DFT results

C7Nb3Ta4 (R-3m), biaxially strained by +3% in the (0001) plane by PET-MAD-S 1.6 (machine-learned potential) → energy relative to the unstrained cell 22.31 meV/atom, mean in-plane stress, positive in tension 11.33 GPa
CuHfN2Na (P-4m2) by GGA-PBE (remark: doubtful: the gap is so narrow that the bands may be inverted) → mean electron effective mass 0.27 m_e